Computed values

Cu [Fm-3m], Nb_Cu, 1 in 27 / PBEsol / substitution energy: 1.5 eV
AlGaNP [R3m], Si_P, 1 in 7 / r2SCAN+D3(BJ) / substitution energy: 2.7 eV
SnNbS4 [P3m1], Al substituting for Nb, 1 in 4 / PET-OMat-S (machine-learned potential) (remark: doubtful: it includes the strain energy of another functional's geometry) / substitution energy: 0.3 eV
PtSe4Sn [P2/m], In_Sn, 1 in 4 / r2SCAN+rVV10 (remark: doubtful: it includes the strain energy of another functional's geometry) / substitution energy: 0.2 eV
Ge2SeSnTe2 [P3m1], Ga_Ge (3-fold site), 1 in 8 / r²SCAN / substitution energy: -0.2 eV
Ba2HF3 [R3m], Se substituting for F (site 3 of 3), 1 in 12 / vdW-DF2 (remark: doubtful: it includes the strain energy of another functional's geometry) / substitution energy: 7.1 eV
ZrCo2 [Fd-3m], Nb substituting for Zr, 1 in 8 / LDA / substitution energy: 0.6 eV
TiAlO3 [R-3], Sn substituting for Ti, 1 in 8 / SevenNet-0 (machine-learned potential) / substitution energy: 4.6 eV
InGaSSe [P3m1], Pb substituting for Ga (next to 1 Ga and 3 S), 1 in 8 / MACE-MPA-0+D3(BJ) (machine-learned potential) / substitution energy: 1.1 eV
Al3Hf [C2/m], Ga_Al (site 1 of 3), 1 in 24 / PBEsol / substitution energy: -0.1 eV
cubic BaO3Sn, Ti_Sn, 1 in 8 / PBE (remark: doubtful: it includes the strain energy of another functional's geometry) / substitution energy: -5.3 eV
Al2Ga3P5 [Cm], S_P (site 4 of 5), 1 in 15 / MACE-MPA-0 (machine-learned potential) / substitution energy: -0.3 eV